Crystal & Symmetry & Functional & Remark & Energy of mixing ΔE$_{mix}$ (reference states: InAlPAs and InAlPSb, both in space group Pm) [meV/atom] \\
\hline
ordered In$_{0.5}$Al$_{0.5}$P$_{0.5}$Sb$_{0.125}$As$_{0.375}$ & Cm, #8 & B3LYP & doubtful: it includes the strain energy of another functional's geometry & -2.932 \\